C (Fd-3m), In on C's site, charge +1, spin 1, about C3v symmetry, nucleus: C with 3 C at 1.50 Å and 1 In at 1.88 Å, 3.14 Å from the atom with the most spin | hybrid DFT (HSE06) | smallest-magnitude principal component of the carbon-13 HFC tensor -3.55 MHz | intermediate-magnitude principal value of the ¹³C hyperfine tensor -3.55 MHz | ¹³C hyperfine tensor eigenvalue with the largest absolute value -6.31 MHz | core spin-polarisation contribution to the ¹³C Fermi contact term 0.08 MHz